DFT results

Formula	Symmetry	Method	Shear modulus G [GPa]	Young's modulus [GPa]
Fe3Co4Si (iron cobalt silicide)	No. 123	DFT-r2SCAN	120	303
intermetallic Ba2Ni	No. 12	DFT-r2SCAN	6	16
RbC4O3N2H4Cl	P21/c	DFT-r2SCAN	7	18
intermetallic Li3Mg5PbBi3	No. 160	DFT-r2SCAN	26	64
Tl2SiSe3	No. 2	DFT-r2SCAN	7	18
CaMoO3	Pnma	r2SCAN+U	83	216
Ca2AlO3I	No. 129	DFT-r2SCAN	29	71
intermetallic MgZr2Cu	No. 99	DFT-r2SCAN	43	109
Ni5(PO4)4	No. 2	DFT-r2SCAN	46	117
Tl3Cu3Ta2S8 (thallium copper tantalum sulfide)	No. 5	DFT-r2SCAN	10	25
Zr4NbC5	R-3m	DFT-r2SCAN	184	442
Ca4Rh7Sb6 (calcium rhodium antimonide)	No. 229	DFT-r2SCAN	65	162
NbNiB (niobium nickel boride)	No. 63	DFT-r2SCAN	149	374
L10 FeAu	-	DFT-r2SCAN	50	135
Tb5ZnS4 (terbium zinc sulfide)	No. 87	DFT-r2SCAN	53	133
LiZnCl3 (lithium zinc chloride)	No. 36	DFT-r2SCAN	8	19